First-principles data

compound, system, functional, remark, "dissociation energy into 2 separate interstitial F atoms 5.2 Å into amorphous HfO₂ (positive if bound), Fermi level at the valence band maximum of amorphous HfO₂ [eV]", "binding energy, positive = bound, referenced to 2 separate F interstitial atoms 5.2 Å into the amorphous HfO₂, at E_F = E_mid(a-HfO₂) [eV]"
V_O with 2 added F near the a-HfO₂/a-Al₂O₃ interface, "0.1 Å deep in a-Al₂O₃, measured from interface 1", r²SCAN, one site in one model; the defect moves or rebonds away from this site; a lower structure may be missing; includes a wider rearrangement of the stack; its depth differs with its charge; not checked against measurements, 1.55, 0.58